## O3 adsorbed on Ru(10-15) precovered with 1.2 dmpd per nm², 1.69 nm² cell, dmpd: 2,4-dimethylpentadienyl
rev-vdW-DF2 results
remark: an adsorbed state may be short-lived; it may split as it lands
q_Bader(ads): -0.93 e
Δφ on adsorption: 0.27 eV
highest adsorbate normal-mode frequency (harmonic approximation): 763 cm-1

## Al(CH3)F adsorbed on Al-terminated NiAl(100)
rev-vdW-DF2 results
q_Bader(ads): -0.51 e
work function shift on adsorption at 1 adsorbate per 1.0 nm²: 0.14 eV
highest adsorbate normal-mode frequency (harmonic approximation): 3018 cm-1

## acetylacetone (enol) adsorbed on diamond(111), with one H on each top C atom, molecular adsorption, coverage 1.14 nm⁻²
r²SCAN+rVV10 results
total Bader charge summed over the adsorbate atoms, net of nuclear charge: -0.03 e
adsorption-induced change in vacuum level, ΔE_vac: -0.27 eV

## CCCHCHCC on Ir(100)
rev-vdW-DF2 results
q_Bader(ads): -1.00 e
work function shift on adsorption at 1 adsorbate per 1.19 nm²: -0.58 eV
highest adsorbate normal-mode frequency (harmonic approximation): 3046 cm-1

## MoO(acac)2(OH) adsorbed on Mo(111), acac: acetylacetonate
rev-vdW-DF2 results
remark: close to its periodic image, so may depend on the cell's size
q_Bader(ads): -3.98 e
work function shift on adsorption at 1 adsorbate per 1.55 nm²: -0.57 eV
highest adsorbate normal-mode frequency (harmonic approximation): 3573 cm-1

## Zr(NEtMe)4 adsorbed on GaN(0001), with OH on three in four of the top Ga atoms and H2O on the rest, coverage 0.95 per nm², intact
r²SCAN+rVV10 results
remark: the slab has an unscreened polarization field; the surface is metastable, as it has a lower form; at best metastable, as a reacted form is lower in r2SCAN+rVV10
total Bader charge summed over the adsorbate atoms, net of nuclear charge: 0.12 e
adsorption-induced change in vacuum level, ΔE_vac: -0.16 eV

## CH3 on Co/Si-terminated CoSi(100) at a CH3 precoverage of 6.8 per nm², 1.17 nm² of surface per periodic cell
rev-vdW-DF2 results
remark: the layer rearranges into a higher form than its reference, and a lower one may exist
q_Bader(ads): -0.60 e
Δφ on adsorption: 0.12 eV
highest adsorbate normal-mode frequency (harmonic approximation): 3036 cm-1

## SiMe3Cl adsorbed on Ge(110), with one H on each top Ge atom, coverage 0.74 per nm², intact
r²SCAN+rVV10 results
total Bader charge summed over the adsorbate atoms, net of nuclear charge: -0.01 e
adsorption-induced change in vacuum level, ΔE_vac: -0.26 eV

## SiH3N(CH3)2* on iPr-amd-precovered Si-terminated CoSi2(111) (1.3 iPr-amd per nm²), 1.49 nm² cell, iPr-amd: N,N'-diisopropylacetamidinate
rev-vdW-DF2 results
remark: it may split as it lands
q_Bader(ads): -0.11 e
Δφ on adsorption: -0.52 eV
highest adsorbate normal-mode frequency (harmonic approximation): 3029 cm-1

## BOC(CH3)(CHC(CH3)(O)) adsorbed on Pt(111)
rev-vdW-DF2 results
q_Bader(ads): 0.43 e
work function shift on adsorption at 1 adsorbate per 1.29 nm²: -0.92 eV
highest adsorbate normal-mode frequency (harmonic approximation): 3062 cm-1

## Al(CH3) adsorbed on the mixed aluminum/rhodium-terminated (110) face of RhAl already carrying 9.9 aluminum adatoms per square nanometer, 1.01 nm² of surface per periodic cell
rev-vdW-DF2 results
q_Bader(ads): 0.96 e
Δφ on adsorption: 0.01 eV
highest adsorbate normal-mode frequency (harmonic approximation): 3005 cm-1

## CH2OH adsorbed on Rh(211) precovered with 1.7 (Cp) per nm², 1.78 nm² cell
rev-vdW-DF2 results
remark: the search may have missed a lower arrangement of the layer
q_Bader(ads): -0.12 e
Δφ on adsorption: -0.05 eV
highest adsorbate normal-mode frequency (harmonic approximation): 3278 cm-1

## NO on clean Cu2O(111), molecular adsorption, coverage 0.81 nm⁻²
r²SCAN+rVV10 results
remark: distant slab atoms move, so it may depend on the cell's size; the surface is metastable, as it has a lower form
total Bader charge summed over the adsorbate atoms, net of nuclear charge: -0.24 e
adsorption-induced change in vacuum level, ΔE_vac: -0.05 eV
absolute Hirshfeld spin moment of the adsorbate: 0.87 μB

## CoCp2 adsorbed on bare Ta(110), molecular adsorption, coverage 0.81 nm⁻²
r²SCAN+rVV10 results
remark: partly dissociated, with a bond stretched by over 18%; at best metastable, as a reacted form is lower in r2SCAN+rVV10
total Bader charge summed over the adsorbate atoms, net of nuclear charge: -3.51 e
ΔΦ: -1.33 eV
absolute Hirshfeld spin moment of the adsorbate: 0.00 μB

## Cl adatom on Si-terminated TaSi2(10-12) at an Si precoverage of 5.9 nm⁻², 1.53 nm² of surface per periodic cell
rev-vdW-DF2 results
remark: the search may have missed a lower arrangement of the layer
q_Bader(ads): -0.73 e
Δφ on adsorption: 0.07 eV
highest adsorbate normal-mode frequency (harmonic approximation): 324 cm-1

## Hf(NEtMe)4 adsorbed on bare TiN(111), ending in Ti, molecular adsorption, coverage 0.68 nm⁻²
r²SCAN+rVV10 results
remark: the slab's magnetism is unchecked; the slab's magnetism is probably much exaggerated; at best metastable, as a reacted form is lower in r2SCAN+rVV10
total Bader charge summed over the adsorbate atoms, net of nuclear charge: -1.38 e
ΔΦ: -1.52 eV
absolute Hirshfeld spin moment of the adsorbate: 0.90 μB